Ti2VAu (Ama2) / DFT-HSE06 / compression modulus: 167 GPa
As2S2Se (R-3m) / rev-vdW-DF2 / compression modulus: 41 GPa
TiTcNiAl (F-43m), on the lattice of TiTcPtAl / PET-OMat-S (machine-learned potential) / compression modulus: 130 GPa
Mg7Pb intermetallic (P-6m2) / MACE-MPA-0 (machine-learned potential) / compression modulus: 37 GPa
CaInCl6 (calcium indium chloride) (Fm-3m) / DFT (LDA) / compression modulus: 33 GPa
CsCl-type FeRh / vdW-DF-cx / compression modulus: 205 GPa
MoAu3Te4 (P-43m) / MACE-MPA-0 (machine-learned potential) / compression modulus: 21 GPa
Ti2AlO (P63/mmc) / DFT-r2SCAN / compression modulus: 167 GPa
WCu7 intermetallic (Fm-3m) / GFN1-xTB (tight binding) / compression modulus: 87 GPa
Al2PAs (R-3m), keeping the Ga2PAs lattice / PET-OMat-S+D3(BJ) (machine-learned potential) / compression modulus: 77 GPa
Nb4AlGa intermetallic (Cmmm) / PET-OMat-S (machine-learned potential) / compression modulus: 150 GPa
TiMnFePt intermetallic (F-43m) / DFT-r2SCAN (remark: doubtful) / compression modulus: 157 GPa